{"formula": "LiAg3Pd2H4 (010)", "sg": "Amm2", "case": "6.9-Å-thick slab", "xc": "GGA-PBEsol", "surface energy γ [J/m2]": 0.83}
{"formula": "Re2AlB2 (110)", "sg": "Cmmm", "case": "11.7-Å-thick slab", "xc": "DFT-LDA", "density of states N(E) averaged over approximately EF ± 0.2 eV [states/eV per atom]": 0.485}
{"formula": "CdZrNi2In", "sg": "Cmmm", "xc": "PET-OMat-S (machine-learned potential)", "Voigt–Reuss–Hill shear modulus [GPa]": 33.13, "E_VRH [GPa]": 89.87, "highest Γ-point phonon frequency of the simulation cell [cm^-1]": 239.1}
{"formula": "V2ClF2Br3", "case": "sheet", "xc": "r2SCAN meta-GGA", "remark": "doubtful", "IP [eV]": 6.62}
{"formula": "LaRu3B2", "sg": "P6/mmm", "case": "Cl_B defect, substituted fraction x = 1/12", "xc": "GGA-PBE", "lattice parameter a [Å]": 5.626, "length of lattice vector c [Å]": 3.063, "mean dopant-site bond length (CN = 6) [Å]": 2.356, "relative change in mean atomic volume [%]": 2.031}
{"formula": "Zr2Pt2SeS7", "case": "sheet", "xc": "PET-OMat-S+D3(BJ) (machine-learned potential)", "remark": "doubtful: the cell and its end members may not have kept one structure", "alloy formation energy referenced to the corresponding Pt4SeS7 and Zr4SeS7 sheets [meV atom⁻¹]": 63.09}
{"formula": "ordered TiGe0.5Si1.5 (100)", "sg": "C2", "case": "6.3-Å-thick slab", "xc": "RPBE", "WF [eV]": 3.90}
{"formula": "La2YAlO6", "sg": "P21", "xc": "GGA-PBEsol", "formation energy per atom [eV per atom]": -3.48}
{"formula": "wurtzite cadmium selenide (10-10)", "case": "7.5-Å-thick slab", "xc": "GGA-PBEsol", "mean distance to the closest neighbouring atom [Å]": 2.572, "slab thickness between the outermost nuclei [Å]": 5.546, "minimum interatomic distance [Å]": 2.532}
{"formula": "CoAgAl2", "sg": "P4/mmm", "case": "(110) surface, 6.1 Å film", "xc": "GGA-PBEsol", "magnetization M [Bohr magnetons per atom]": 0.09}
{"formula": "B2NP", "sg": "Cm", "case": "neutral V_B defect (site 6 of 6), 24-atom host supercell", "xc": "DFT-LDA", "computed HOMO-LUMO gap [eV]": 0.000}
{"formula": "MgCdZnTe3", "sg": "P3m1", "xc": "r2SCAN meta-GGA", "lattice parameter a [Å]": 4.500, "length of lattice vector c [Å]": 11.11}
{"formula": "SiGe2N4", "sg": "I-42d", "xc": "r2SCAN meta-GGA", "lattice parameter a [Å]": 6.726, "length of lattice vector c [Å]": 6.613}
{"formula": "ScTiN2", "sg": "R-3m", "case": "neutral V_Sc defect, 28-atom host supercell", "xc": "PW91", "density of states N(E) averaged over approximately EF ± 0.4 eV [states/eV per atom]": 0.237}
{"formula": "awaruite (Ni3Fe)", "case": "neutral V_Ni defect, 32-atom host supercell", "xc": "DFT-LDA", "mean outward NN displacement Δr around the defect [Å]": -0.030, "maximum atomic displacement in the host lattice [Å]": 0.063}
{"formula": "CoPtSi2 (010)", "sg": "Pmc21", "case": "11.8-Å-thick slab", "xc": "r2SCAN meta-GGA", "density of states N(E) averaged over approximately EF ± 0.2 eV [states/eV per atom]": 0.283}